DFT results

1. orthorhombic Co4Pd3Ir in Immm: PBEsol volume per atom 12.6 Å³/atom
2. tetragonal Ti2Ag in I4/mmm, uniaxially strained by -0.75% along [001]: mBEEF volume per atom 16.9 Å³/atom
3. monoclinic Nb2Pt2S7Te in Pm: HSE06+D3(BJ) volume per atom 19.4 Å³/atom
4. hexagonal ordered W0.5Mo0.5S2 in P-6m2: r2SCAN+rVV10 volume per atom 18.1 Å³/atom